First-principles data

crystal	space group	system	theory	remark	result
SnSi4Ge5	Cm	+2.4% uniaxial strain along [001]	PBE+rVV10L	doubtful: the gap is so narrow that the bands may be inverted	mh* (harmonic average over directions) 0.100 m0
monoclinic CaCH2S3Cl	No. 12	-	PBEsol	-	mh* (harmonic average over directions) 1.075 m0
rhombohedral Ge3Si3N8	No. 166	(0001) in-plane biaxial strain of +1.5%	rSCAN	-	mh* (harmonic average over directions) 0.845 m0
rhombohedral AgCu3O2	No. 166	-	r2SCAN+rVV10	-	mh* (harmonic average over directions) 0.528 m0; GH 9.02 GPa; E_VRH 26.20 GPa; single-crystal elastic constant C11 108.2 GPa; single-crystal elastic constant C12 73.30 GPa
monoclinic Mg3Al2N4	No. 15	under uniaxial strain of +2.4% in the [100] direction, other dimensions fixed	PBE	-	mh* (harmonic average over directions) 1.645 m0
orthorhombic K2TaNbO6	No. 25	-	PBE	doubtful: the cell's symmetry or starting geometry may have kept it from a lower structure	mh* (harmonic average over directions) 1.545 m0
trigonal WMo3Se2Te6	No. 156	-	rVV10	doubtful	mh* (harmonic average over directions) 0.720 m0
wurtzite MgTe	No. 186	(0001) in-plane biaxial strain of -1%	r2SCAN	-	mh* (harmonic average over directions) 0.541 m0; E_strained − E_unstrained 1.472 meV per atom; average in-plane stress (tensile positive) -0.688 GPa